MnPd$_{2}$In in Fm$\bar{3}$m by DFT (r2SCAN) => magnetic moment 1.1 μB per atom
Co$_{3}$PtNi$_{3}$ (0001) in P6$_{3}$/m, 4.1 Å film by r2SCAN+rVV10 => magnetic moment 1.2 μB per atom